When tetragonal NbCu$_{2}$Al in P4/mmm is calculated with WC, the average DOS within approximately ±0.4 eV of the Fermi level is 0.533 states/eV per atom.

When orthorhombic ordered Ca$_{2}$Pt$_{2}$Zn$_{0.5}$Cd$_{0.5}$ in Pmmm ((1+1) SL) is calculated with r2SCAN+SOC, the average DOS within approximately ±0.4 eV of the Fermi level is 0.369 states/eV per atom.

When trigonal TaSeS in P3m1 ((3+3) SL) is calculated with rev-vdW-DF2, the average DOS within approximately ±0.4 eV of the Fermi level is 0.485 states/eV per atom.

We ran LAK on NiAgIn4 in P4/mbm (2 + 2 superlattice) and found that its average DOS within approximately ±0.4 eV of the Fermi level is 0.416 states/eV per atom.

When Zr6PtPd in Pm-3 is calculated with r2SCAN+rVV10, the average DOS within approximately ±0.4 eV of the Fermi level is 1.057 states/eV per atom.

We ran r2SCAN on β-divanadium nitride in P$\bar{3}$1m and found that its average DOS within approximately ±0.4 eV of the Fermi level is 0.576 states/eV per atom.

We ran r2SCAN on C11b TaNi$_{2}$ and found that its average DOS within approximately ±0.4 eV of the Fermi level is 0.431 states/eV per atom.

When tetragonal Sc$_{6}$In$_{2}$CN in P4/mmm ((1+1) SL) is calculated with r2SCAN, the average DOS within approximately ±0.4 eV of the Fermi level is 0.361 states/eV per atom.

We ran PBEsol on CaLaGa4 in F-43m and found that its average DOS within approximately ±0.4 eV of the Fermi level is 0.534 states/eV per atom.

When tetragonal ordered PdAl$_{0.5}$Ga$_{0.5}$ in P4/mmm ((1+1) SL) is calculated with TM, the average DOS within approximately ±0.4 eV of the Fermi level is 0.358 states/eV per atom.

When orthorhombic YZrCo$_{2}$Al in Imm2 is calculated with r2SCAN+rVV10, the average DOS within approximately ±0.4 eV of the Fermi level is 0.899 states/eV per atom.

When rhombohedral Cu$_{3}$Ni$_{3}$Li$_{2}$ in R$\bar{3}$m ((1+1) SL) is calculated with LDA, the average DOS within approximately ±0.4 eV of the Fermi level is 0.827 states/eV per atom.

When tetragonal TaNbWAl in P4mm ((1+1) SL) is calculated with MS2, the average DOS within approximately ±0.4 eV of the Fermi level is 0.632 states/eV per atom.

When AgIn2 in P63/mmc is calculated with optB88-vdW, the average DOS within approximately ±0.4 eV of the Fermi level is 0.374 states/eV per atom.

When orthorhombic ordered Mo$_{0.25}$W$_{0.75}$ in Immm is calculated with r2SCAN+rVV10+SOC, the average DOS within approximately ±0.4 eV of the Fermi level is 0.446 states/eV per atom.

When HfZrNi4Si4 in Cmmm (1 + 1 superlattice) is calculated with LDA, the average DOS within approximately ±0.4 eV of the Fermi level is 0.584 states/eV per atom.